interfacial F in the Al(111)/Ti-TiN(111) coincidence interface (Ti-terminated TiN), areal solute density 1/0.90 nm⁻², commensurate 13:12 surface cells, θ = 16.1°, ε(TiN) = -1.7%, -1.7% by r²SCAN (remark: not checked against measurements; an idealized interface, with no sites tried inside the TiN; the conductor would break within itself first; the fracture surfaces are metastable) → free-surface segregation energy from its most stable form, off the lattice sites beside an empty Al site, in bulk Al (negative if bound) (solute on the TiN fracture surface) -2.91 eV